First-principles data

Crystal  Space group  Case  Method  Result
(001)-oriented trirutile-type lithium hexafluorotitanate surface  -  film thickness 17.8 Å  DFT (PBEsol)  mean distance to the nearest neighbour 1.891 Å; distance between the film's outermost nuclei 16.06 Å; shortest distance between two atoms 1.854 Å
(010)-oriented orthorhombic platinum monosilicide surface  -  film thickness 5.4 Å  DFT (PBEsol)  mean distance to the nearest neighbour 2.376 Å; distance between the film's outermost nuclei 3.494 Å; shortest distance between two atoms 2.360 Å
(110)-oriented Li2ScAg2 surface  C2/m, monoclinic  film thickness 6.9 Å  DFT (PBEsol)  mean distance to the nearest neighbour 2.687 Å; distance between the film's outermost nuclei 7.202 Å; shortest distance between two atoms 2.634 Å
SbVTe2Se2  -  2D sheet  DFT (PBEsol)  mean distance to the nearest neighbour 2.608 Å; height between the outermost atoms 3.665 Å; lattice constant a 3.531 Å; lattice constant b 6.963 Å; mean distance from Se to its 3 nearest neighbours 2.586 Å; mean distance from Te to its 3 nearest neighbours 2.870 Å
(100)-oriented aluminium monoxycarbide surface  Ima2, orthorhombic  film thickness 7.9 Å  DFT (PBE)  mean distance to the nearest neighbour 1.884 Å; distance between the film's outermost nuclei 6.821 Å; shortest distance between two atoms 1.807 Å
(010)-oriented alpha-titanium(II) oxide surface  C2/m, monoclinic  film thickness 8.3 Å  DFT (PBEsol)  mean distance to the nearest neighbour 2.000 Å; distance between the film's outermost nuclei 6.644 Å; shortest distance between two atoms 1.956 Å
Mn2AuAl  Pmmm  (110) surface, 4.5 Å film  DFT (PBEsol)  mean distance to the nearest neighbour 2.643 Å; distance between the film's outermost nuclei 2.468 Å; shortest distance between two atoms 2.609 Å
(0001)-oriented hexagonal lanthanum(III) chloride surface  P63/m, hexagonal  film thickness 6.6 Å  DFT (r2SCAN)  mean distance to the nearest neighbour 2.801 Å; distance between the film's outermost nuclei 4.671 Å; shortest distance between two atoms 2.746 Å
LiAsSe2  C2/m  (110) surface, 5.4 Å film  DFT (PBEsol)  mean distance to the nearest neighbour 2.424 Å; distance between the film's outermost nuclei 3.055 Å; shortest distance between two atoms 2.340 Å
(11-20)-oriented Ga2Al3P4As surface  R3m, rhombohedral  film thickness 3.9 Å  DFT (PBE)  mean distance to the nearest neighbour 2.320 Å; distance between the film's outermost nuclei 2.669 Å; shortest distance between two atoms 2.300 Å
(11-20)-oriented MgZn2O3 surface  P3m1, trigonal  film thickness 8.1 Å  DFT (PBEsol)  mean distance to the nearest neighbour 1.917 Å; distance between the film's outermost nuclei 6.500 Å; shortest distance between two atoms 1.846 Å
WGeSi  I4mm  (110) surface, 9.3 Å film  DFT (PBE)  mean distance to the nearest neighbour 2.560 Å; distance between the film's outermost nuclei 7.380 Å; shortest distance between two atoms 2.508 Å
(11-20)-oriented AlInN2 surface  R3m, rhombohedral  film thickness 6.6 Å  DFT (PBEsol)  mean distance to the nearest neighbour 1.901 Å; distance between the film's outermost nuclei 5.360 Å; shortest distance between two atoms 1.808 Å
SnGeTe3Se  -  2D sheet  DFT (PBEsol)  mean distance to the nearest neighbour 2.732 Å; height between the outermost atoms 3.628 Å; lattice constant a 3.823 Å; lattice constant b 6.718 Å; mean distance from Se to its 3 nearest neighbours 2.649 Å; mean distance from Te to its 3 nearest neighbours 2.867 Å
(11-20)-oriented GeSnSTe surface  R3m, rhombohedral  film thickness 4.2 Å  DFT (PBE)  mean distance to the nearest neighbour 2.598 Å; distance between the film's outermost nuclei 1.953 Å; shortest distance between two atoms 2.456 Å
Hf4ZrS10  C2/m, monoclinic  2D sheet, 1L nanosheet  PBE+D3(BJ)  mean distance to the nearest neighbour 2.547 Å; height between the outermost atoms 2.925 Å; lattice constant a 3.627 Å; lattice constant b 31.36 Å
Pd2Si  P-62m  (10-10) surface, 16.8 Å film  DFT (PBEsol)  mean distance to the nearest neighbour 2.427 Å; distance between the film's outermost nuclei 15.23 Å; shortest distance between two atoms 2.352 Å
wurtzite GaP  P63mc  (10-10) surface, 9.9 Å film  DFT (LDA)  mean distance to the nearest neighbour 2.294 Å; distance between the film's outermost nuclei 8.095 Å; shortest distance between two atoms 2.233 Å
(11-20)-oriented In2GaAlN4 surface  R3m, rhombohedral  film thickness 5.0 Å  DFT (PBEsol)  mean distance to the nearest neighbour 1.936 Å; distance between the film's outermost nuclei 3.751 Å; shortest distance between two atoms 1.799 Å
(100)-oriented TaNbO5 surface  Pmn21, orthorhombic  film thickness 7.6 Å  DFT (LDA)  mean distance to the nearest neighbour 1.868 Å; distance between the film's outermost nuclei 6.243 Å; shortest distance between two atoms 1.838 Å
(11-20)-oriented GaAlN2 surface  P3m1, trigonal  film thickness 9.4 Å  DFT (PBEsol)  mean distance to the nearest neighbour 1.864 Å; distance between the film's outermost nuclei 7.980 Å; shortest distance between two atoms 1.797 Å
L11 PtAg  R-3m  (11-20) surface, 5.6 Å film  DFT (PBEsol)  mean distance to the nearest neighbour 2.672 Å; distance between the film's outermost nuclei 4.320 Å; shortest distance between two atoms 2.592 Å
Y2SSe2  P-6m2  (11-20) surface, 4.4 Å film  DFT (PBE)  mean distance to the nearest neighbour 2.676 Å; distance between the film's outermost nuclei 2.976 Å; shortest distance between two atoms 2.543 Å
ZnSiTe3  R3m, rhombohedral  2D sheet, 2-layer  rev-vdW-DF2  mean distance to the nearest neighbour 2.732 Å; height between the outermost atoms 16.49 Å; mean spacing of the layers 9.806 Å
(110)-oriented NaCl-type lanthanum monotelluride surface  -  film thickness 11.3 Å  DFT (r2SCAN)  mean distance to the nearest neighbour 3.178 Å; distance between the film's outermost nuclei 9.437 Å; shortest distance between two atoms 3.080 Å
SbOBr  P4/nmm  sheet, 2 layers  PBE+D3(BJ)  mean distance to the nearest neighbour 2.546 Å; height between the outermost atoms 13.86 Å; mean spacing of the layers 8.249 Å
NbN  I41md  (110) surface, 5.1 Å film  DFT (PBE)  mean distance to the nearest neighbour 2.122 Å; distance between the film's outermost nuclei 4.028 Å; shortest distance between two atoms 2.094 Å
RuNiAl2  P4/mmm  (110) surface, 8.4 Å film  DFT (PBEsol)  mean distance to the nearest neighbour 2.483 Å; distance between the film's outermost nuclei 6.323 Å; shortest distance between two atoms 2.417 Å
CeAuSb2  P4/nmm  (100) surface, 6.6 Å film  DFT (PBEsol)  mean distance to the nearest neighbour 2.922 Å; distance between the film's outermost nuclei 4.900 Å; shortest distance between two atoms 2.738 Å
NiAs-type SnCu  P63/mmc  (10-10) surface, 7.1 Å film  DFT (LDA)  mean distance to the nearest neighbour 2.507 Å; distance between the film's outermost nuclei 5.337 Å; shortest distance between two atoms 2.442 Å
M'-YTaO4  P2/c  (010) surface, 11.1 Å film  DFT (PBE)  mean distance to the nearest neighbour 1.971 Å; distance between the film's outermost nuclei 10.12 Å; shortest distance between two atoms 1.856 Å
lead chlorobromide  -  2D sheet  DFT (PBE)  mean distance to the nearest neighbour 2.980 Å; height between the outermost atoms 3.402 Å; lattice constant a 7.666 Å; lattice constant b 13.28 Å; mean distance from Br to its 3 nearest neighbours 3.077 Å; mean distance from Cl to its 3 nearest neighbours 2.939 Å